Simulation summary

Task: estimate the LAK on r2SCAN geometries result for an O atom (bonded to 2 In and 1 Zn; 2.57 Å from the defect) at interstitial H (charge +1; as a hydroxyl; nearest metals Zn at 2.4 Å, In at 2.5 Å, Zn at 2.5 Å, In at 2.6 Å and Zn at 3.0 Å) in non-crystalline In-Zn oxide of metal composition In:Zn = 1:3 (remark: such values missed their lab check; a learned potential made the glass).
Answer: quadrupole coupling C_Q of ¹⁷O 4.37 MHz

Task: estimate the LAK on r2SCAN geometries result for an O atom (of a hydroxyl; neighbours Ga at 1.86 Å (which has 4 O), In at 2.11 Å (6 O); H at 0.986 Å; 0.99 Å from the defect) at interstitial H (charge -1; as a hydroxyl; nearest metals Ga at 2.2 Å, Ga at 2.4 Å, In at 2.7 Å, In at 3.0 Å and Ga at 3.2 Å) in non-crystalline In-Ga oxide of metal composition In:Ga = 1:5 (remark: such values missed their lab check; a learned potential made the glass; metals trap two of the electrons, and in HSE06 such forms are almost never as stable as charge +1; includes a lasting rearrangement of the glass).
Answer: quadrupole coupling C_Q of ¹⁷O 5.70 MHz and field-gradient asymmetry η 0.63

Q: What does HSE06 on r2SCAN geometries give for an O atom (bonded to 2 In and 2 Ga; to 1 In and 2 Ga without the defect; 3.38 Å from the defect) at an O vacancy (charge 0; the missing O was bonded to 2 In and 1 Zn; nearest metals In at 1.8 Å, Zn at 2.0 Å, In at 2.1 Å, In at 3.5 Å and Ga at 3.5 Å) in amorphous mixed oxide of indium, gallium and zinc in the atomic proportions 4:2:3 (remark: such values missed their lab check; a learned potential made the glass)?
A: The quadrupole coupling C_Q of ¹⁷O is 3.13 MHz.

Q: What does r²SCAN give for an O atom (bonded to 4 Zn; 3.60 Å from the defect) at an O vacancy holding one H (charge -1; as H on metal; the missing O was bonded to 1 Ga and 2 Zn; nearest metals Ga at 1.5 Å, Zn at 1.5 Å, Zn at 1.9 Å, Zn at 3.1 Å and Zn at 3.2 Å) in non-crystalline Ga-Zn oxide of metal composition Ga:Zn = 1:5 (remark: such values missed their lab check; a learned potential made the glass; it may ionize in a larger cell; metals trap two of the electrons, and in HSE06 such forms are almost never as stable as charge +1; the sign means little, as η is near 1)?
A: The quadrupole coupling C_Q of ¹⁷O is 2.64 MHz and the field-gradient asymmetry η is 0.90.

Q: What does r²SCAN give for an O atom (bonded to 2 In and 1 Ga; 2.90 Å from the defect) at interstitial H (charge -1; as a hydroxyl; nearest metals Zn at 2.4 Å, Zn at 2.5 Å, In at 2.7 Å, In at 2.9 Å and In at 3.0 Å) in amorphous mixed oxide of indium, gallium and zinc in the atomic proportions 2:1:2 (remark: such values missed their lab check; a learned potential made the glass; it may ionize in a larger cell; metals trap two of the electrons, and in HSE06 such forms are almost never as stable as charge +1; includes a lasting rearrangement of the glass)?
A: The quadrupole coupling C_Q of ¹⁷O is 6.00 MHz and the field-gradient asymmetry η is 0.29.

Q: What does r²SCAN give for an O atom (bonded to 2 In and 1 Ga; to 1 In and 2 Ga without the defect; 2.35 Å from the defect) at an O vacancy (charge +2; the missing O was bonded to 3 In and 1 Ga; nearest metals Ga at 1.8 Å, In at 2.1 Å, In at 2.1 Å, In at 2.6 Å and Ga at 3.8 Å) in non-crystalline In-Ga oxide of metal composition In:Ga = 2:1 (remark: such values missed their lab check; a learned potential made the glass; includes a lasting rearrangement of the glass)?
A: The quadrupole coupling C_Q of ¹⁷O is 3.53 MHz and the field-gradient asymmetry η is 0.41.

Task: estimate the r²SCAN result for an O atom (bonded to 3 Ga; 3.59 Å from the defect) (the lower in coupling of 2 such) at interstitial H (charge -1; as a hydroxyl; nearest metals Ga at 2.4 Å, Ga at 2.5 Å, Ga at 2.7 Å, Ga at 2.9 Å and Ga at 3.2 Å) in Ga2O3 with an amorphous structure (remark: such values missed their lab check; a learned potential made the glass; metals trap two of the electrons; includes a lasting rearrangement of the glass).
Answer: quadrupole coupling C_Q of ¹⁷O -5.11 MHz and field-gradient asymmetry η 0.87

Q: What does LAK on r2SCAN geometries give for an O atom (bonded to 1 In, 1 Ga and 2 Zn; 2.76 Å from the defect) at an O vacancy holding one H (charge +1; as H on metal; the missing O was bonded to 2 In and 1 Ga; nearest metals Ga at 1.9 Å, In at 2.3 Å, In at 2.3 Å, Zn at 3.0 Å and In at 3.7 Å) in amorphous mixed oxide of indium, gallium and zinc in the atomic proportions 1:2:1 (remark: such values missed their lab check; a learned potential made the glass)?
A: The quadrupole coupling C_Q of ¹⁷O is 3.54 MHz.

Q: What does HSE06 on r2SCAN geometries give for an O atom (bonded to 1 In and 3 Zn; 3.54 Å from the defect) at interstitial H (charge +1; as a hydroxyl; nearest metals Zn at 2.2 Å, Zn at 2.4 Å, Zn at 2.6 Å, Zn at 2.7 Å and In at 2.8 Å) in non-crystalline In-Zn oxide of metal composition In:Zn = 1:5 (remark: such values missed their lab check; a learned potential made the glass)?
A: The quadrupole coupling C_Q of ¹⁷O is -3.12 MHz.

Task: estimate the LAK on r2SCAN geometries result for an O atom (bonded to 2 In and 2 Ga; 3.71 Å from the defect) at an O vacancy holding one H (charge +1; as H on metal; the missing O was bonded to 3 In and 1 Ga; nearest metals Ga at 1.9 Å, In at 2.3 Å, In at 2.6 Å, In at 2.7 Å and Ga at 3.6 Å) in non-crystalline In-Ga oxide of metal composition In:Ga = 1:1 (remark: such values missed their lab check; a learned potential made the glass).
Answer: quadrupole coupling C_Q of ¹⁷O 2.19 MHz

Q: What does HSE06 on r2SCAN geometries give for an O atom (bonded to 2 In and 1 Ga at 1.80 to 2.26 Å) in amorphous In-Ga-Zn oxide (In:Ga:Zn = 3:2:1) (defect-free, quenched sample 6) (remark: such values missed their lab check; a learned potential made the glass)?
A: The quadrupole coupling C_Q of ¹⁷O is 5.55 MHz.

Task: estimate the HSE06 on r2SCAN geometries result for an O atom (bonded to 2 Ga and 1 Zn at 1.85 to 2.03 Å) in non-crystalline Ga-Zn oxide of metal composition Ga:Zn = 2:1 (non-defective cell, melt-quench realization 5) (remark: such values missed their lab check; a learned potential made the glass).
Answer: quadrupole coupling C_Q of ¹⁷O 5.30 MHz

Q: What does HSE06 on r2SCAN geometries give for an O atom (bonded to 2 In and 1 Ga; 2.72 Å from the defect) at an O vacancy holding one H (charge +1; as H on metal; the missing O was bonded to 1 In and 2 Ga; nearest metals Ga at 1.8 Å, Ga at 1.9 Å, In at 2.1 Å, Ga at 3.0 Å and Ga at 3.3 Å) in amorphous In-Ga oxide (In:Ga = 1:2) (remark: such values missed their lab check; a learned potential made the glass)?
A: The quadrupole coupling C_Q of ¹⁷O is 4.90 MHz.

Task: estimate the r²SCAN result for an O atom (bonded to 2 In and 2 Zn; 3.98 Å from the defect) at interstitial H (charge -1; as H on metal; nearest metals In at 1.9 Å, In at 1.9 Å, Ga at 3.2 Å, Ga at 3.3 Å and Ga at 3.3 Å) in amorphous In-Ga-Zn oxide (In:Ga:Zn = 3:1:1) (remark: such values missed their lab check; a learned potential made the glass; usually not the lowest form at this charge).
Answer: quadrupole coupling C_Q of ¹⁷O 2.74 MHz and field-gradient asymmetry η 0.87

Task: estimate the HSE06 on r2SCAN geometries result for an O atom (bonded to 4 In at 2.15 to 2.28 Å) in non-crystalline In-Zn oxide of metal composition In:Zn = 2:1 (non-defective cell, melt-quench realization 7) (remark: such values missed their lab check; a learned potential made the glass).
Answer: quadrupole coupling C_Q of ¹⁷O 2.36 MHz

Q: What does HSE06 on r2SCAN geometries give for an O atom (bonded to 4 Zn; 3.55 Å from the defect) at an O vacancy with one H 3.4 Å away (charge -1; as H on metal; the missing O was bonded to 1 Ga and 2 Zn; the metals nearest to the vacant site are Zn at 1.6 Å, Zn at 1.7 Å, Zn at 2.1 Å, Zn at 2.2 Å and Zn at 3.3 Å) in amorphous mixed oxide of indium, gallium and zinc in the atomic proportions 1:1:4 (remark: such values missed their lab check; a learned potential made the glass; it may ionize in a larger cell; metals trap two of the electrons, and in HSE06 such forms are almost never as stable as charge +1; includes a lasting rearrangement of the glass)?
A: The quadrupole coupling C_Q of ¹⁷O is 2.72 MHz.